Compound	Symmetry	Theory	Remark	Result
Y<sub>2</sub>GeS	R-3m	mBEEF	-	density of states within about 0.2 eV of the Fermi level 0.194 states/eV per atom; mean Fermi velocity 4.921 10⁵ m/s
TlNaCdO2	C2/m	DFT (PBEsol)	doubtful	static permittivity 18